Simulation summary

[CCSD(T) (PySCF, jul-cc-pV(D+d)Z)] H3Sn-PH2 bond activation by insertion of AlBr: E_bind of the complex = 12.06 kJ/mol, E(TS) − E(separated reactants) for insertion = 76.16 kJ/mol, ΔE_rxn = -94.61 kJ/mol